We ran r²SCAN on a Cs2 O16 S3 U2(001) slab [P-42_1m, no. 113] (terminated by half a layer of Cs, with Cs beneath) and found that its mean in-plane tensile surface stress is 0.1 N/m. When a Bi1 Hf1 O6 Sb1(0001) slab [P-31c, no. 163] (terminated by half a layer of Bi, with 3 O beneath) is calculated with r²SCAN, the mean in-plane tensile surface stress is -0.6 N/m. When the (010) surface of HfSi [Cmcm] (ending in Si over Hf) is calculated with r²SCAN, the mean in-plane tensile surface stress is 2.3 N/m. We ran r²SCAN on the (110) surface of B2 NiAl [Pm-3m] (ending in NiAl over NiAl) and found that its mean in-plane tensile surface stress is 3.4 N/m. When a Mg1 Zn3(01-12) slab [R-3m, no. 166] (terminated by 3 Zn, with Mg beneath) is calculated with r²SCAN, the mean in-plane tensile surface stress is 2.1 N/m. When a Ca5 Pt2(100) slab [C2/c, no. 15] (Ca-terminated, with Pt beneath) is calculated with r²SCAN, the mean in-plane tensile surface stress is 0.8 N/m. We ran r²SCAN on an As2 Co2 La1(101) slab [I4/mmm, no. 139] (terminated by half a layer of La, with Co beneath) and found that its mean in-plane tensile surface stress is 0.1 N/m. When a B6 Fe21 Mn2(100) slab [Fm-3m, no. 225] (terminated by half a layer of Mn, with B beneath) is calculated with r²SCAN, the mean in-plane tensile surface stress is 2.1 N/m. We ran r²SCAN on an Ag3 Bi1 Se4(42-1) slab [C2/m, no. 12] (Se-terminated, with Ag3BiSe2 beneath) and found that its mean in-plane tensile surface stress is 0.4 N/m. When a Ga3 Pd5(100) slab [Pbam, no. 55] (Pd-terminated, with Ga beneath) is calculated with r²SCAN, the mean in-plane tensile surface stress is 1.1 N/m. We ran r²SCAN on a N1 S1 Y2(10-14) slab [R-3m, no. 166] (Y-terminated, with NS beneath) and found that its mean in-plane tensile surface stress is 2.3 N/m. When a C2 N1 V6(10-11) slab [P-31m, no. 162] (V-terminated, with V and C beneath) is calculated with r²SCAN, the mean in-plane tensile surface stress is 0.9 N/m. We ran r²SCAN on an alpha-zirconium(10-10) slab [P6_3/mmc, no. 194] (Zr-terminated, with Zr beneath) and found that its mean in-plane tensile surface stress is 1.7 N/m. We ran r²SCAN on the (11-21) surface of C40 TaGe2 [P6422] (ending in TaGe2 over TaGe2 and TaGe2) and found that its mean in-plane tensile surface stress is 1.6 N/m. When a (010) slab of distrontium cerium oxide (Sr2CeO4) [Pbam, no. 55] (O-terminated, with Sr beneath) is calculated with r²SCAN, the mean in-plane tensile surface stress is -0.8 N/m. We ran r²SCAN on a Ge2 Ru2 Y1(103) slab [I4/mmm, no. 139] (Ru-terminated, with Ge beneath) and found that its mean in-plane tensile surface stress is 0.9 N/m. When a Ba1 Cu1 Sb1(10-10) slab [P6_3/mmc, no. 194] (terminated by Cu (out of CuSb), with Sb (out of CuSb) and 2 Ba beneath) is calculated with r²SCAN+rVV10, the mean in-plane tensile surface stress is -0.1 N/m. We ran r²SCAN on a Ca1 Cu2 F9(01-12) slab [P321, no. 150] (CuF2-terminated, with F beneath) (remark: The electron affinity lies outside the usual range, so it may be wrong) and found that its mean in-plane tensile surface stress is -0.4 N/m. When an anti-Th3P4-type Y4Sb3(110) slab (terminated by half a layer of Y, with Sb beneath) is calculated with r²SCAN+rVV10, the mean in-plane tensile surface stress is 0.4 N/m. When a Co2 Ga1 Ge2(10-10) slab [P-3m1, no. 164] (terminated by half a layer of Ga, with CoGe beneath) is calculated with r²SCAN, the mean in-plane tensile surface stress is 2.2 N/m. We ran r²SCAN on a Hf1 Mo1 P1(10-10) slab [P-62m, no. 189] (Hf-terminated, with P beneath) and found that its mean in-plane tensile surface stress is 1.7 N/m. When a Ba1 Rh2 Si2(100) slab [P2_1/c, no. 14] (Si-terminated, with Rh beneath) is calculated with r²SCAN, the mean in-plane tensile surface stress is -0.1 N/m. We ran r²SCAN on an Ag8 In1(100) slab [I4/mmm, no. 139] (terminated by half a layer of Ag2In, with 3 Ag beneath) and found that its mean in-plane tensile surface stress is 1.1 N/m. When a Ce1 S6 Yb3(10-3) slab [P2_1/m, no. 11] (S-terminated, with 2 S beneath) is calculated with r²SCAN+rVV10, the mean in-plane tensile surface stress is 1.1 N/m. When a bcc elemental barium(100) slab (terminated by half a layer of Ba, with Ba beneath) is calculated with r²SCAN, the mean in-plane tensile surface stress is 0.2 N/m. When a Ce1 Ir2(100) slab [Fd-3m, no. 227] (terminated by half a layer of Ce, with 2 Ir beneath) is calculated with r²SCAN, the mean in-plane tensile surface stress is 1.7 N/m. We ran r²SCAN on the (001) surface of La4Ni2Zn3 [P2/m] (ending in Zn over La) and found that its mean in-plane tensile surface stress is 0.2 N/m. When a Bi1 Sb1 Y2(10-11) slab [R-3m, no. 166] (terminated by half a layer of Sb, with Y beneath) is calculated with r²SCAN+rVV10, the mean in-plane tensile surface stress is -0.1 N/m. We ran r²SCAN+rVV10 on the (010) surface of Rb2S5 [P212121] (ending in half a plane of Rb2S2 over S, S, S, RbS, RbS, S, S, S and Rb2S2) and found that its mean in-plane tensile surface stress is 0.1 N/m. When a Nb1 P1 S1(001) slab [Immm, no. 71] (S-terminated, with Nb beneath) is calculated with r²SCAN, the mean in-plane tensile surface stress is 1.9 N/m. We ran r²SCAN on a Pr3 Tl5(110) slab [Cmcm, no. 63] (Tl-terminated, with Pr beneath) and found that its mean in-plane tensile surface stress is 0.8 N/m. When a Co2 Sc3 Si4(100) slab [C2/m, no. 12] (terminated by half a layer of Sc, with Si beneath) is calculated with r²SCAN, the mean in-plane tensile surface stress is 1.1 N/m.